orthorhombic BaSi$_2$ in Pnma, orthorhombic, (010) in-plane biaxial strain of +1.6% / r²SCAN / calculated bandgap energy: 1.10 eV; vs measured: unstrained BaSi2 (orthorhombic, BaSi2 type, Pnma): band gap 1.3 eV (300 K, indirect; one of two listed values)